[r2SCAN+rVV10, calibrated] SbBr3 (Cmcm): δ_IS(¹²¹Sb) = -9.34 mm/s